First-principles data

| Compound | Space group | System | Functional | Result | experiment |
|---|---|---|---|---|---|
| alpha-NiS | - | (11-20) biaxial strain, ε = +1.2% | PET-OMat-S (machine-learned potential) | lowest ω_opt(Γ) (< 0 if imaginary) 90.63 1/cm | - |
| tetragonal PbSiGe2 | P-4m2 | - | PBEsol | enthalpy of formation 0.21 eV atom⁻¹ | - |
| L12 VPt3 | - | at the lattice parameters of FePt3 | PBE | N(E) within ~0.2 eV of E_F 1.048 states/eV per atom; mean carrier speed at the Fermi energy 2.698 10⁵ m/s; spin polarisation near the Fermi level 72.35 %; largest local magnetic moment (spin contribution) 1.402 μB | unstrained VPt3 (phase not stated): ordered moment 1 μB (for V, 1.7 K, atomically ordered) |
| tetragonal Au | I4/mmm | - | r2SCAN | N(E) within ~0.2 eV of E_F 0.272 states/eV per atom; mean carrier speed at the Fermi energy 14.48 10⁵ m/s | - |